Computed values

We ran r2SCAN-L on InGa2AlSbAs3 in Amm2 and found that its mixing energy relative to InGa2AlSb4 and InGa2AlAs4 in the Amm2 structure is 44.56 meV atom⁻¹.